DFT results

Crystal	Space group	System	Method	Remark	Result
RuFe3Be4Si4	Imm2, no. 44	-	mTASK	-	calculated band gap 0.41 eV
CoNi4	I4/m	-	MEAM (force field)	-	shear modulus (Hill average) 92.54 GPa; Young's modulus (Hill average) 239.6 GPa; elastic constant C11 296.9 GPa; elastic constant C12 131.6 GPa; elastic constant C13 155.0 GPa; elastic constant C33 269.9 GPa
PtNi3Pd2Si4	Amm2, no. 38	-	PET-OMat-S (machine-learned potential)	-	volume 12.9 Å³ per atom
AgYS2	P3m1, no. 156	(11-20) face, 8.0 Å thick	HISS	-	calculated band gap 3.81 eV
Pb2MgSe3	P-3m1, no. 164	Se-site S (SSe) (site 3 of 4), 1/18 substitution	HSE06	-	substitution energy 0.04 eV
Cu2Au3Ge	P4/mmm, no. 123	(110) face, 6.6 Å thick	r2SCAN	doubtful	work function 4.92 eV
AlGa2BAs4	R3m, no. 160	(11-20) face, 7.7 Å thick	sX-LDA	-	electron affinity 4.29 eV
MoNbSe4	Pmma	-	BEEF-vdW	-	volume 22.8 Å³ per atom
In2AlCu3Se6	C2, no. 5	-	r²SCAN+D3(BJ)	-	volume 22.6 Å³ per atom
Au2RuY3	P4/mmm, no. 123	neutral Au monovacancy (VAu), 24-atom cell, μi = μi(pure element)	PBEsol	doubtful	defect formation energy 1.93 eV
IrSnTe4	C2/m	(010) surface, 8.2 Å film	r2SCAN	doubtful: it includes the strain energy of another functional's geometry	surface energy 0.61 J/m²
MoPO4	Cmcm, no. 63	-	r2SCAN	not the ground state	lattice constant a 5.251 Å; lattice constant b 8.042 Å; lattice constant c 6.687 Å